## Sr2ClF3 (P-3m1)
r2SCAN results
in-plane electron effective mass m*$_{ab}$: 0.48 m_0
electron effective mass along the c axis: 0.57 m_0

## K7Au3O2 (I4/mmm)
r2SCAN results
in-plane electron effective mass m*$_{ab}$: 0.40 m_0
electron effective mass along the c axis: 7.5 m_0

## beta-RbMnCl$_3$·2H$_2$O
r2SCAN+U results
effective mass of electrons at an angle of 17° to the crystallographic a axis: 0.45 m_0
electron effective mass along a direction 12° from [1−11]: 0.50 m_0
electron effective mass along a direction 18° from [111]: 0.53 m_0

## MgVP2O7 (P-1)
r2SCAN+U results
electron effective mass along a direction 6° from [10−1]: 0.48 m_0
electron effective mass along a direction 14° from [111]: 0.71 m_0
effective electron mass at 22° to the b* axis: 0.81 m_0

## orthorhombic AuLaOTe (Cmme)
r2SCAN results
electron effective mass along a: 0.39 m_0
electron effective mass along the c axis: 0.70 m_0
b-axis electron effective mass: 1.6 m_0

## orthorhombic FeTe (Cmme)
r2SCAN+rVV10 results
electron effective mass along a: 1.1 m_0
b-axis electron effective mass: 1.3 m_0
electron effective mass along the c axis: 1.9 m_0

## triclinic C$_{13}$H$_9$IN$_2$O$_6$ (P-1)
r2SCAN+rVV10 results
electron effective mass along a: 4.6 m_0

## monoclinic Ba$_2$CmF$_8$ (C2/m)
r2SCAN results
b-axis electron effective mass: 4.3 m_0
effective mass m$_n$* for electrons 2° away from the c axis: 6.2 m_0

## MgV8(PO4)12 (P1)
r2SCAN+U results
electron effective mass along a direction 16° from [011]: 14 m_0
electron effective mass at 29° from the normal to the bc plane: 28 m_0
electron effective mass along a direction 11° from [1−11]: 47 m_0

## monoclinic ZrY$_2$Rb$_2$Se$_6$ (C2/m)
r2SCAN+rVV10 results
b-axis electron effective mass: 0.47 m_0
electron effective mass at 2° from the normal to the bc plane: 0.81 m_0
effective mass m$_n$* for electrons 2° away from the c axis: 1.8 m_0

## orthorhombic SrN$_2$O$_6$ (Fdd2)
r2SCAN results
electron effective mass along a: 4.6 m_0
electron effective mass along the c axis: 4.6 m_0
b-axis electron effective mass: 5.1 m_0

## orthorhombic NpAgKTe$_3$ (Cmcm)
r2SCAN+rVV10 results
electron effective mass along a: 2.5 m_0
b-axis electron effective mass: 8.8 m_0
electron effective mass along the c axis: 10 m_0

## orthorhombic AlScSr$_2$O$_5$ (Cmc2$_1$)
r2SCAN results
electron effective mass along a: 0.57 m_0
electron effective mass along the c axis: 0.78 m_0
b-axis electron effective mass: 2.6 m_0

## monoclinic AgCeNaS$_3$ (P2$_1$/m)
r2SCAN results
b-axis electron effective mass: 44 m_0

## monoclinic NaGe (P2$_1$/c)
r2SCAN results
electron effective mass along a direction 6° from [101]: 0.21 m_0
b-axis electron effective mass: 0.34 m_0
electron effective mass along a direction 4° from [10−1]: 0.55 m_0

## monoclinic AgGaO$_5$S (C2/c)
r2SCAN results
effective mass m$_n$* for electrons 3° away from the c axis: 0.38 m_0
b-axis electron effective mass: 0.39 m_0
electron effective mass at 3° from the normal to the bc plane: 0.50 m_0

## Ba3Mn2IrO9 (R-3m)
r2SCAN+U results
in-plane electron effective mass m*$_{ab}$: 3.7 m_0
electron effective mass along the c axis: 6.9 m_0

## monoclinic Na$_2$SbB$_3$O$_8$ (P2$_1$/c)
r2SCAN results
effective mass of electrons at an angle of 25° to the crystallographic a axis: 0.61 m_0
b-axis electron effective mass: 0.69 m_0
electron effective mass along a direction 6° from [101]: 0.76 m_0

## Fr2HgCl4 (I4/mmm)
r2SCAN+rVV10 results
in-plane electron effective mass m*$_{ab}$: 0.50 m_0
electron effective mass along the c axis: 0.99 m_0

## monoclinic Be$_2$KCsCl$_6$ (C2/c)
r2SCAN+rVV10 results
electron effective mass along a direction 18° from [10−1]: 0.47 m_0
b-axis electron effective mass: 0.53 m_0
electron effective mass along a direction 6° from [101]: 0.56 m_0

## hexagonal TmNdH$_2$Br$_4$ (P-6m2)
r2SCAN+rVV10 results
in-plane electron effective mass m*$_{ab}$: 2.4 m_0
electron effective mass along the c axis: 3.6 m_0

## monoclinic C$_{10}$H$_{10}$F$_6$N$_2$O$_4$ (P2$_1$/c)
r2SCAN+rVV10 results
electron effective mass along a: 3.0 m_0
b-axis electron effective mass: 13 m_0
m$_e$* (⊥ ab): 18 m_0

## tetragonal MoMnO$_4$ (I-4)
r2SCAN+U+rVV10 results
in-plane electron effective mass m*$_{ab}$: 4.8 m_0
electron effective mass along the c axis: 2.7 m_0

## triclinic C$_{17}$H$_{16}$AgClN$_2$ (P-1)
r2SCAN+rVV10 results
effective mass of electrons at an angle of 18° to the crystallographic a axis: 1.3 m_0
effective electron mass at 22° to the b* axis: 1.8 m_0
electron effective mass in a direction tilted 15 degrees from the perpendicular to the ab plane: 3.9 m_0

## monoclinic NpIn$_3$Cl$_7$ (Cm)
r2SCAN+rVV10 results
effective mass of electrons at an angle of 10° to the crystallographic a axis: 24 m_0
b-axis electron effective mass: 31 m_0
electron effective mass in a direction tilted 10 degrees from the perpendicular to the ab plane: 31 m_0

## orthorhombic Ir$_2$S$_2$BrCl (Pmm2)
r2SCAN+rVV10 results
b-axis electron effective mass: 0.070 m_0
electron effective mass along a: 2.4 m_0
electron effective mass along the c axis: 16 m_0

## hexagonal AuRbCl$_2$ (P6$_3$/mmc)
r2SCAN+rVV10 results
in-plane electron effective mass m*$_{ab}$: 1.0 m_0
electron effective mass along the c axis: 0.47 m_0

## monoclinic Y$_2$TbLi$_3$Se$_6$ (C2/m)
r2SCAN results
b-axis electron effective mass: 0.42 m_0
electron effective mass along a: 0.43 m_0
m$_e$* (⊥ ab): 0.55 m_0

## ZnNiGaO4 (C2/c)
r2SCAN+U results
effective mass of electrons at an angle of 5° to the crystallographic a axis: 1.0 m_0
b-axis electron effective mass: 1.1 m_0
electron effective mass in a direction tilted 5 degrees from the perpendicular to the ab plane: 1.3 m_0

## rhombohedral BiNaS$_2$ (R-3m)
r2SCAN results
in-plane electron effective mass m*$_{ab}$: 0.20 m_0
electron effective mass along the c axis: 3.4 m_0

## tetragonal Tl$_3$Ge$_2$Br$_2$Cl$_5$ (I4/mmm)
r2SCAN+rVV10 results
in-plane electron effective mass m*$_{ab}$: 0.20 m_0
electron effective mass along the c axis: 19 m_0

## monoclinic Al$_4$InCuSe$_8$ (C2)
r2SCAN results
effective mass m$_n$* for electrons 3° away from the c axis: 0.19 m_0
electron effective mass at 3° from the normal to the bc plane: 0.25 m_0
b-axis electron effective mass: 0.34 m_0